Computed values

Formula  Symmetry  Functional  Density of states within about 0.4 eV of the Fermi level [states/eV per atom]
Hf2ZrCN2  #44  PBE  0.252